amorphous-phase InGaZnO₄, Zn atom (with a share of the trapped electrons; neighbours O at 1.99, 2.02 and 2.03 Å; nearest metal In at 2.55 Å; 5.51 Å from the defect) at interstitial H (charge -1; as a hydroxyl; nearest metals Zn at 2.5 Å, Ga at 2.6 Å, Ga at 2.6 Å, Zn at 2.7 Å and In at 3.0 Å) | r2SCAN (remark: such values missed their lab check; a learned potential made the glass; it may ionize in a larger cell; metals trap two of the electrons, and in HSE06 such forms are almost never as stable as charge +1; includes a lasting rearrangement of the glass) | quadrupole coupling C_Q of ⁶⁷Zn: -12.1 MHz | field-gradient asymmetry η: 0.32
amorphous In-Ga-Zn-O (In:Ga:Zn = 1:1:2), Zn atom (bonded to 5 O at 2.01 to 2.24 Å), pristine, quenched model 4 | HSE06 on r2SCAN geometries (remark: such values missed their lab check; a learned potential made the glass) | quadrupole coupling C_Q of ⁶⁷Zn: -8.4 MHz
amorphous In-Ga-Zn-O (In:Ga:Zn = 1:3:6), Zn atom (bonded to 4 O; 2.78 Å from the defect) (the lower in coupling of 2 such) at interstitial H (charge +1; as a hydroxyl; nearest metals Zn at 2.5 Å, In at 2.5 Å, Zn at 2.8 Å, In at 2.8 Å and Zn at 2.8 Å) | LAK on r2SCAN geometries (remark: such values missed their lab check; a learned potential made the glass) | quadrupole coupling C_Q of ⁶⁷Zn: 33.4 MHz
amorphous In-Ga-Zn-O (In:Ga:Zn = 2:1:2), Zn atom (bonded to 4 O; 3.79 Å from the defect) at an O vacancy holding one H (charge -1; as H on metal; the missing O was bonded to 2 In and 2 Zn; nearest metals Zn at 2.0 Å, In at 2.1 Å, In at 2.3 Å, Zn at 2.4 Å and Ga at 2.7 Å) | LAK on r2SCAN geometries (remark: such values missed their lab check; a learned potential made the glass; it may ionize in a larger cell; metals trap two of the electrons, and in HSE06 such forms are almost never as stable as charge +1) | quadrupole coupling C_Q of ⁶⁷Zn: 15.0 MHz
indium zinc oxide (amorphous, 1 In per 3 Zn), Zn atom (bonded to 4 O and 1 H; to 4 O without the defect; 1.88 Å from the defect) at an O vacancy holding one H (charge -1; as H on metal; the missing O was bonded to 1 In and 3 Zn; nearest metals Zn at 1.5 Å, Zn at 1.7 Å, Zn at 1.8 Å, Zn at 2.6 Å and Zn at 2.9 Å) | r2SCAN (remark: such values missed their lab check; a learned potential made the glass; metals trap two of the electrons, and in HSE06 such forms are almost never as stable as charge +1) | quadrupole coupling C_Q of ⁶⁷Zn: -17.8 MHz | field-gradient asymmetry η: 0.84
indium zinc oxide (amorphous, 1 In per 5 Zn), Zn atom (bonded to 4 O; 2.90 Å from the defect) at interstitial H (charge +1; as a hydroxyl; nearest metals Zn at 2.5 Å, Zn at 2.5 Å, Zn at 2.5 Å, Zn at 2.6 Å and Zn at 2.7 Å) | HSE06 on r2SCAN geometries (remark: such values missed their lab check; a learned potential made the glass; the sign means little, as η is near 1) | quadrupole coupling C_Q of ⁶⁷Zn: -18.5 MHz
gallium zinc oxide (amorphous, 1 Ga per 5 Zn), Zn atom (bonded to 3 O; to 4 O without the defect; 3.90 Å from the defect) at an O vacancy (charge 0; the missing O was bonded to 4 Zn; nearest metals Zn at 1.5 Å, Zn at 1.6 Å, Zn at 2.3 Å, Zn at 2.4 Å and Zn at 3.6 Å) | HSE06 on r2SCAN geometries (remark: such values missed their lab check; a learned potential made the glass) | quadrupole coupling C_Q of ⁶⁷Zn: 45.9 MHz